Simulation summary

Task: estimate the GGA-PBEsol result for InPt$_6$Ni (P4/mmm, #123).
Answer: N(E) within ~0.2 eV of E$_F$ 1.235 states/eV per atom

Task: estimate the PET-MAD-S 1.6 (machine-learned potential) result for Lu3O4At (P4/mmm).
Answer: volume per atom 17 A^3/atom

Q: What does r2SCAN+D3(BJ) give for Bi2Te3-type In2Te3 (R-3m) (+2.25% uniaxial strain along [11-20])?
A: The N(E) within ~0.2 eV of E$_F$ is 0.225 states/eV per atom, the E$_{strained}$ − E$_{unstrained}$ is 2.786 meV/atom and the uniaxial tensile stress (negative in compression) is 1.277 GPa.

Task: estimate the rVV10 result for NiTa2Cl12 (P-1).
Answer: magnetic moment 0.1 μ_B/atom

Task: estimate the r²SCAN result for Cu$_6$SiGe (Pmm2, #25).
Answer: 589 nm reflectivity 47.16 %, index of refraction n for 589 nm light 2.754, Im(ñ) at 589 nm 2.599, index of refraction n for 193 nm light 1.489 and Im(ñ) at 193 nm 2.013

Task: estimate the r2SCAN+D3(BJ) result for Zn$_6$AgCuMg (Cm, #8) (-0.75% biaxial strain parallel to (010)).
Answer: calculated band gap E$_g$ 0.0 eV

Q: What does N12 give for GaIn$_3$As$_2$Sb$_2$ (Amm2, #38) (under biaxial strain of +2% in the (010) plane, other dimensions fixed)?
A: The E$_{strained}$ − E$_{unstrained}$ is 7.811 meV/atom and the mean biaxial stress (tension positive) is 2.066 GPa.

Task: estimate the r²SCAN result for Zn$_2$AgMgTe$_4$ (Ama2, #40) (at the lattice parameters of MgAgZn$_2$Se$_4$).
Answer: N(E) within ~0.4 eV of E$_F$ 0.270 states/eV per atom, shear modulus (VRH average) 19.28 GPa, modulus of elasticity (Hill average) 52.97 GPa, VRH Poisson's ratio 0.374, v$_L$ (polycrystal) 3.813 km/s and speed of sound (shear waves, polycrystal) 1.713 km/s

Task: estimate the HSE result for HfCs$_2$O$_3$ (P2$_1$/c, #14).
Answer: calculated minimum direct band gap 4.483 eV

Task: estimate the r²SCAN result for Al$_3$Lu$_2$P$_3$S$_3$ (Pmm2, #25).
Answer: orientationally averaged effective hole mass (harmonic average) 1.302 m_0

Task: estimate the r²SCAN result for GaO (P41212).
Answer: conduction-band effective mass 0.79 m_0

Q: What does r2SCAN+rVV10 give for Co$_6$Mo$_7$ (R-3m, #166)?
A: The N(E) within ~0.4 eV of E$_F$ is 0.961 states/eV per atom.